First-principles data

Compound	Case	Theory	Remark	Result
OH⁻ attack on Si(SiH3)3-H (a cluster representing silicon) with Si–H cleavage in water	no added explicit waters, c(etchant) = 1 mol dm⁻³, via an associative pathway	PBE0-D3(BJ)/SMD//B3LYP-D4	this method missed its lab check; no saddle was found, so a constrained structure stands in for it; with so few waters the separated reactants lie too high, so the etchant seems too reactive	activation free energy from the separated reactants to the first transition state (Si–O bond formation) at 25 °C 33.4 kJ mol⁻¹
neutral Si–O bond hydrolysis in SiF3–OSiH3 (SiO2 cluster model) in water	1 extra explicit H2O, pure water, associative mechanism	LC-ωPBE-D3(BJ)/SMD//B3LYP-D4	this method missed its lab check; no saddle was found, so a constrained structure stands in for it	activation free energy from the separated reactants to the first transition state (Si–O bond formation) at 25 °C 21.8 kJ mol⁻¹
aqueous cleavage of the Si-Si bond of SiF3-SiH2CH3 (a cluster model of carbon-doped silicon) by F⁻	extra explicit waters: 3, etchant: 1 M, mechanism: associative	DLPNO-CCSD(T)/CBS//B3LYP-D4 plus ωB97M-V/SMD solvation	this method missed its lab check; no saddle was found, so a constrained structure stands in for it	activation free energy from the separated reactants to the first transition state (Si–F bond formation) at 25 °C 33.0 kJ mol⁻¹
Si–O bond cleavage in Si(OH)3-OSiH3 (a cluster model of SiO2) by H3PO4 in aqueous solution	extra explicit waters: 4, etchant: 1 M, mechanism: associative	ωB97M-V/SMD//B3LYP-D4	this method missed its lab check; in ωB97M-V/SMD it lies below a neighboring minimum, so is no barrier from that side	Gibbs energy of activation for TS1 measured from the separated reactants (Si-O formation and H transfer, 25 °C) 52.5 kJ mol⁻¹
Si–N bond-breaking reaction of Si(NH2)F2-NHSiH3 (a cluster representing silicon nitride) with HF and H3PO4 in water	3 extra explicit H2O, [preassociated etchant] = 1 M, associative mechanism	ωB97M-V/C-PCM//B3LYP-D4	this method missed its lab check; no saddle was found, so a constrained structure stands in for it	Gibbs energy of activation for TS1 measured from the separated reactants (Si-O formation and H transfer, 25 °C) 52.2 kJ mol⁻¹
F⁻-induced Ge–O bond scission in the SiGe model cluster Ge(SiH3)3-OH in water	extra explicit waters: 3, etchant: 1 M, mechanism: associative	r2SCAN-D4/SMD//B3LYP-D4	this method missed its lab check; no saddle was found, so a constrained structure stands in for it	activation free energy from the separated reactants to the first transition state (Ge–F bond formation) at 25 °C 61.8 kJ mol⁻¹
the aqueous cleavage of the Si-Ge bond of Si(GeH3)(SiH3)(OH)-GeH3 (a cluster model of SiGe) by HF	3 further explicit waters, etchant at 1 mol/L, associative path	PBE0-D3(BJ)/SMD//B3LYP-D4	this method missed its lab check; in ωB97M-V/SMD it lies below a neighboring minimum, so is no barrier from that side	free energy of activation from the separated reactants to the first transition state at 25 °C (Si–F bond formation with 2 hydrogen transfers) 57.6 kJ mol⁻¹
F⁻-induced Si–O bond scission in the SiO2 model cluster Si(OSiH3)F2-OSiH3 in water	extra explicit waters: 2, etchant: 1 M, mechanism: associative	DLPNO-CCSD(T)/CBS//B3LYP-D4 plus ωB97M-V/SMD solvation	this method missed its lab check; no saddle was found, so a constrained structure stands in for it; in ωB97M-V/SMD it lies below a neighboring minimum, so is no barrier from that side	activation free energy from the separated reactants to the first transition state (Si–F bond formation) at 25 °C 34.0 kJ mol⁻¹
the aqueous cleavage of the Si-Si bond of SiF3-SiH3 (a cluster model of silicon) by HF2⁻ with NH4⁺	3 further explicit waters, etchant at 1 mol/L, its parts already together, associative path	DLPNO-CCSD(T)/CBS//B3LYP-D4 plus ωB97M-V/SMD solvation	this method missed its lab check	Gibbs energy of activation for TS1 measured from the separated reactants (Si-F formation and H transfer, 25 °C) 27.1 kJ mol⁻¹; Gibbs free energy of the first intermediate (adduct) relative to the separated reactants at 25 °C -4.1 kJ mol⁻¹; free energy of the second transition state (Si–F bond formation and hydrogen transfer) with respect to the isolated reactants at 25 °C 24.0 kJ mol⁻¹; relative Gibbs energy of the adduct INT2 (25 °C, separated reactants as zero) 11.5 kJ mol⁻¹; Gibbs energy of the third transition state relative to the separated reactants (Si-Si breaks and H transfer, 25 °C) 62.5 kJ/mol; ΔGPC relative to isolated reactants (T = 25 °C) -151.4 kJ mol⁻¹
aqueous reaction Si(NH2)F2-NHSiH3 + H3PO4 + H3O⁺ (Si–N cleavage, silicon nitride cluster model)	3 extra explicit H2O, [preassociated etchant] = 1 M, associative mechanism	r2SCAN-D4/SMD//B3LYP-D4	this method missed its lab check; the vibrations don't confirm a saddle	activation free energy from the separated reactants to the first transition state (Si–O bond formation) at 25 °C 22.8 kJ mol⁻¹
the aqueous oxidation of the In-N bond of In(OH)2(H2O)-NH2 (a cluster model of InN) by H2O2	3 further explicit waters, etchant at 1 mol/L, multistep oxidation	ωB97M-V/SMD//B3LYP-D4	this method missed its lab check; includes the metal's uptake of water; the metal may hold too few waters	Gibbs energy of activation for TS1 measured from the separated reactants (In-O formation and H transfer, 25 °C) 22.2 kJ mol⁻¹
oxidation of the Si-H bond of SiH2(NH2)-H (H-rich nitride or polysilazane cluster model) by H2O2(aq)	multistep oxidation in 1 M etchant with 3 extra explicit solvent waters	PBE0-D3(BJ)/SMD//B3LYP-D4	this method missed its lab check; no saddle was found, so a constrained structure stands in for it	activation free energy from the separated reactants to the first transition state (Si–O bond formation) at 25 °C 63.5 kJ mol⁻¹